Simulation summary

LAK on r2SCAN geometries gives a Ga atom (bonded to 4 O; 3.20 Å from the defect) at an O vacancy holding two H (charge 0; as two H on metals; the missing O was bonded to 2 In, 1 Ga and 1 Zn; nearest metals Zn at 2.0 Å, Ga at 2.4 Å, In at 2.5 Å, In at 2.5 Å and Ga at 3.3 Å) in low-density non-crystalline InGaZnO4 (mass density 4.75 g/cm³) (remark: such values missed their lab check; a learned potential made the glass) a quadrupole coupling C_Q of ⁷¹Ga of -18.9 MHz.
LAK on r2SCAN geometries predicts that a Ga atom (bonded to 4 O; 2.71 Å from the defect) at interstitial H (charge +1; as a hydroxyl; nearest metals Ga at 2.4 Å, Ga at 2.5 Å, Ga at 2.6 Å, Ga at 2.7 Å and Ga at 3.2 Å) in non-crystalline Ga2O3 (remark: such values missed their lab check; a learned potential made the glass; the sign means little, as η is near 1) has a quadrupole coupling C_Q of ⁷¹Ga of -10.8 MHz.
r2SCAN meta-GGA gives a Ga atom (bonded to 4 O; 3.63 Å from the defect) at interstitial H (charge -1; as a hydroxyl; nearest metals Ga at 2.4 Å, Zn at 2.4 Å, Zn at 2.7 Å, Zn at 3.1 Å and Zn at 3.2 Å) in amorphous Ga-Zn-O with Ga:Zn = 1:1 (remark: such values missed their lab check; a learned potential made the glass; metals trap two of the electrons, and in HSE06 such forms are almost never as stable as charge +1; includes a lasting rearrangement of the glass) a quadrupole coupling C_Q of ⁷¹Ga of 16.2 MHz and a field-gradient asymmetry η of 0.63.
HSE06 on r2SCAN geometries predicts that a Ga atom (bonded to 5 O; 3.93 Å from the defect) at an O vacancy (charge 0; the missing O was bonded to 3 Ga; nearest metals Ga at 1.4 Å, Ga at 1.5 Å, Ga at 2.1 Å, Ga at 3.2 Å and Ga at 3.3 Å) in amorphous Ga-Zn-O with Ga:Zn = 5:1 (remark: such values missed their lab check; a learned potential made the glass) has a quadrupole coupling C_Q of ⁷¹Ga of 13.6 MHz.
HSE06 on r2SCAN geometries predicts that a Ga atom (bonded to 4 O; 2.53 Å from the defect) at interstitial H (charge -1; as H on metal; nearest metals Ga at 1.6 Å, Zn at 1.9 Å, Ga at 2.5 Å, Zn at 3.2 Å and Zn at 3.5 Å) in a-In–Ga–Zn–O with cation ratio In:Ga:Zn = 1:3:6 (remark: such values missed their lab check; a learned potential made the glass; usually not the lowest form at this charge) has a quadrupole coupling C_Q of ⁷¹Ga of 13.0 MHz.
LAK on r2SCAN geometries predicts that a Ga atom (bonded to 5 O at 1.86 to 2.06 Å) (the higher in coupling of 2 such) in amorphous In-Ga-O with In:Ga = 1:2 (pristine, quenched model 1) (remark: such values missed their lab check; a learned potential made the glass) has a quadrupole coupling C_Q of ⁷¹Ga of -16.4 MHz.
r2SCAN meta-GGA gives a Ga atom (bonded to 4 O; 2.67 Å from the defect) at interstitial H (charge +1; as a hydroxyl; nearest metals Zn at 2.5 Å, In at 2.6 Å, Ga at 2.7 Å, In at 2.8 Å and Zn at 2.9 Å) in a-In–Ga–Zn–O with cation ratio In:Ga:Zn = 1:1:4 (remark: such values missed their lab check; a learned potential made the glass) a quadrupole coupling C_Q of ⁷¹Ga of -19.4 MHz and a field-gradient asymmetry η of 0.76.
LAK on r2SCAN geometries gives a Ga atom (bonded to 4 O; 3.54 Å from the defect) at an O vacancy holding one H (charge +1; as H on metal; the missing O was bonded to 3 Ga; nearest metals Ga at 1.7 Å, Ga at 2.7 Å, Zn at 3.2 Å, Ga at 3.3 Å and Zn at 3.5 Å) in a-In–Ga–Zn–O with cation ratio In:Ga:Zn = 1:2:1 (remark: such values missed their lab check; a learned potential made the glass) a quadrupole coupling C_Q of ⁷¹Ga of -21.8 MHz.
r2SCAN meta-GGA predicts that a Ga atom (bonded to 4 O; 3.81 Å from the defect) at an O vacancy (charge +2; the missing O was bonded to 3 In and 1 Zn; nearest metals In at 2.3 Å, In at 2.3 Å, Zn at 2.6 Å, In at 2.6 Å and In at 3.7 Å) in a-In–Ga–Zn–O with cation ratio In:Ga:Zn = 5:1:3 (remark: such values missed their lab check; a learned potential made the glass) has a quadrupole coupling C_Q of ⁷¹Ga of 12.3 MHz and a field-gradient asymmetry η of 0.73.
r2SCAN meta-GGA predicts that a Ga atom (bonded to 6 O; 2.89 Å from the defect) at interstitial H (charge +1; as a hydroxyl; nearest metals Ga at 2.3 Å, Ga at 2.6 Å, Ga at 2.6 Å, Ga at 2.7 Å and Ga at 2.9 Å) in amorphous In-Ga-O with In:Ga = 1:5 (remark: such values missed their lab check; a learned potential made the glass) has a quadrupole coupling C_Q of ⁷¹Ga of -8.3 MHz and a field-gradient asymmetry η of 0.50.
r2SCAN meta-GGA gives a Ga atom (bonded to 4 O; 3.84 Å from the defect) at interstitial H (charge -1; as H on metal; nearest metals In at 1.9 Å, In at 2.3 Å, In at 2.7 Å, In at 3.2 Å and Ga at 3.4 Å) in amorphous In-Ga-O with In:Ga = 1:1 (remark: such values missed their lab check; a learned potential made the glass; usually not the lowest form at this charge) a quadrupole coupling C_Q of ⁷¹Ga of 15.6 MHz and a field-gradient asymmetry η of 0.07.
LAK on r2SCAN geometries predicts that a Ga atom (neighbours O at 1.81, 1.85 and 1.89 Å; H at 1.61 Å; nearest metal Ga at 3.19 Å; 1.61 Å from the defect) at an O vacancy holding two H (charge +2; as one H on metal and a hydroxyl; the missing O was bonded to 2 In, 1 Ga and 1 Zn; nearest metals Ga at 1.9 Å, Zn at 2.4 Å, In at 2.7 Å, In at 3.0 Å and In at 3.7 Å) in a-In–Ga–Zn–O with cation ratio In:Ga:Zn = 3:2:1 (remark: such values missed their lab check; a learned potential made the glass) has a quadrupole coupling C_Q of ⁷¹Ga of 20.1 MHz and a field-gradient asymmetry η of 0.52.
r2SCAN meta-GGA predicts that a Ga atom (with a share of the trapped electrons; neighbours O at 1.87, 1.89 and 1.94 Å; nearest metal Ga at 2.48 Å; 1.52 Å from the defect) at an O vacancy holding one H (charge -1; as H on metal; the missing O was bonded to 1 In and 2 Ga; nearest metals Ga at 1.5 Å, Ga at 1.7 Å, In at 2.7 Å, Zn at 3.1 Å and In at 3.5 Å) in a-In–Ga–Zn–O with cation ratio In:Ga:Zn = 1:3:2 (remark: such values missed their lab check; a learned potential made the glass; metals trap two of the electrons, and in HSE06 such forms are almost never as stable as charge +1) has a quadrupole coupling C_Q of ⁷¹Ga of 26.8 MHz and a field-gradient asymmetry η of 0.81.
HSE06 on r2SCAN geometries predicts that a Ga atom (bonded to 4 O; 2.39 Å from the defect) at interstitial H (charge -1; as H on metal; nearest metals In at 1.8 Å, In at 2.0 Å, Ga at 2.4 Å, In at 2.9 Å and In at 3.5 Å) in amorphous In-Ga oxide (In:Ga = 3:1) (remark: such values missed their lab check; a learned potential made the glass; usually not the lowest form at this charge; includes a lasting rearrangement of the glass) has a quadrupole coupling C_Q of ⁷¹Ga of -13.6 MHz.
HSE06 on r2SCAN geometries predicts that a Ga atom (bonded to 4 O at 1.80 to 1.89 Å) in a-In–Ga–Zn–O with cation ratio In:Ga:Zn = 2:2:1 (pristine, quenched model 3) (remark: such values missed their lab check; a learned potential made the glass) has a quadrupole coupling C_Q of ⁷¹Ga of 20.8 MHz.
HSE06 on r2SCAN geometries gives a Ga atom (bonded to 4 O at 1.79 to 1.89 Å) in a-In–Ga–Zn–O with cation ratio In:Ga:Zn = 4:2:3 (pristine, quenched model 6) (remark: such values missed their lab check; a learned potential made the glass) a quadrupole coupling C_Q of ⁷¹Ga of 17.0 MHz.
r2SCAN meta-GGA predicts that a Ga atom (bonded to 4 O; 3.76 Å from the defect) at an O vacancy (charge +2; the missing O was bonded to 2 In and 2 Zn; nearest metals Zn at 2.2 Å, Zn at 2.7 Å, In at 2.9 Å, Ga at 3.1 Å and Ga at 3.1 Å) in amorphous In-Ga-Zn oxide (In:Ga:Zn = 3:1:1) (remark: such values missed their lab check; a learned potential made the glass) has a quadrupole coupling C_Q of ⁷¹Ga of 23.0 MHz and a field-gradient asymmetry η of 0.73.
HSE06 on r2SCAN geometries predicts that a Ga atom (bonded to 4 O; 2.64 Å from the defect) at an O vacancy (charge +2; the missing O was bonded to 2 Ga and 2 Zn; nearest metals Ga at 1.8 Å, Zn at 2.3 Å, Zn at 2.6 Å, Ga at 2.6 Å and Zn at 3.0 Å) in amorphous Ga-Zn-O with Ga:Zn = 2:1 (remark: such values missed their lab check; a learned potential made the glass; includes a lasting rearrangement of the glass) has a quadrupole coupling C_Q of ⁷¹Ga of 12.0 MHz.
LAK on r2SCAN geometries predicts that a Ga atom (neighbours O at 1.82, 1.86 and 1.94 Å; H at 1.56 Å; nearest metal Ga at 3.02 Å; 1.56 Å from the defect) at an O vacancy holding one H (charge +1; as H on metal; the missing O was bonded to 3 Ga; nearest metals Ga at 1.8 Å, Ga at 2.3 Å, Ga at 2.8 Å, Ga at 3.0 Å and Ga at 3.1 Å) in a-In–Ga–Zn–O with cation ratio In:Ga:Zn = 1:4:1 (remark: such values missed their lab check; a learned potential made the glass; the sign means little, as η is near 1) has a quadrupole coupling C_Q of ⁷¹Ga of -25.3 MHz and a field-gradient asymmetry η of 0.93.
r2SCAN meta-GGA predicts that a Ga atom (bonded to 4 O; 3.76 Å from the defect) at interstitial H (charge +1; as a hydroxyl; nearest metals Ga at 2.4 Å, In at 2.7 Å, Ga at 2.8 Å, Ga at 3.0 Å and In at 3.2 Å) in amorphous In-Ga oxide (In:Ga = 2:1) (remark: such values missed their lab check; a learned potential made the glass) has a quadrupole coupling C_Q of ⁷¹Ga of 16.9 MHz and a field-gradient asymmetry η of 0.76.
HSE06 on r2SCAN geometries gives a Ga atom (bonded to 4 O at 1.82 to 1.90 Å) (the lower in coupling of 2 such) in a-In–Ga–Zn–O with cation ratio In:Ga:Zn = 2:3:1 (pristine, quenched model 1) (remark: such values missed their lab check; a learned potential made the glass) a quadrupole coupling C_Q of ⁷¹Ga of 11.8 MHz.